First-principles data

Crystal & Symmetry & Case & Functional & Density of electronic states g(E) within roughly 0.2 eV on either side of the Fermi level [states/eV per atom] \\
\hline
Mg3Y3PtCu2 & P-62m & at 4 GPa & WC & 0.984 \\
Sc4AgNi2Zn & R-3m & - & LDA & 0.766 \\